Computed values

compound & space group & system & functional & volume [Å³/atom] \\
\hline
tetragonal SrZn$_{2}$GaSi & I4mm & - & DFT-LDA & 18.2 \\
orthorhombic Ir$_{2}$CdAl & Cmmm & - & DFT (PBEsol) & 14.8 \\
In4BP4Sb & R3m & at 3 GPa & DFT (PBEsol) & 23.2 \\
TiZnAg2S2Te2 & Fmm2, No. 42 & - & r2SCAN meta-GGA & 25.9 \\
Sc4Zr2ZnGaC2 & I4/mmm & - & HSE03 & 17.9 \\
monoclinic BeZn$_{2}$CdSeTe$_{3}$ & Pm & under 8 GPa pressure & r2SCAN meta-GGA & 24.0 \\
orthorhombic Ca$_{3}$CdO$_{4}$ & Pmmm & -1.5% (001) biaxial strain & PET-OMAD-S+D3(BJ) (machine-learned potential) & 12.7 \\
Ba2Ag8ZnHg & P-6m2 & - & PET-MAD-S 1.6 (machine-learned potential) & 22.9 \\